DFT results

## beta-silicon nitride, carbon dopant on a silicon site (C_{Si}), charge -3, spin 1/2, about C1 symmetry, nucleus: Si with 4 N at 1.73 to 1.77 Å, 3.03 Å from the atom with the most spin
HSE06 hybrid DFT results
remark: this charge is never the stable one
spin-up minus spin-down electron count in the atom's Voronoi cell: 0.023 electrons
l = 0 projected spin population in the atom's PAW sphere: 0.002 electrons
spin-up minus spin-down p occupation in the atom's PAW sphere: 0.006 electrons
d-orbital spin population in the atom's PAW sphere: 0.006 electrons

## 4H-silicon carbide in P63mc, vacancy–carbon defect pair (V_{Si}–C_{Si}), 4H polytype, charge -3, spin 1/2, on the hexagonal site of Si and the quasi-cubic site of Si, about Cs symmetry, nucleus: Si with 4 C at 1.87 to 1.89 Å, 4.64 Å from the atom with the most spin, mean of 2 alike
DD-PBE0 on HSE06 geometries results
spin-up minus spin-down electron count in the atom's Voronoi cell: 0.007 electrons